Compound	Theory	Shortest distance across [Å]	Interface dipole [eV]
Pnma IrGe(011) on Pbcn Rh2O3(010)	r2SCAN+rVV10	2.01	-1.14